DFT results

| Crystal | Space group | Theory | Remark | Enthalpy of mixing ΔH$_{mix}$ from the P21/m end members Hf$_{2}$NiP and Hf$_{2}$NiAs [meV/atom] |
|---|---|---|---|---|
| ordered Hf$_{2}$NiAs$_{0.25}$P$_{0.75}$ | Cm | HISS | doubtful: it includes the strain energy of another functional's geometry | 2.234 |
| Hf4Ni2AsP | P-1 | OFR2 | doubtful: it includes the strain energy of another functional's geometry | 3.038 |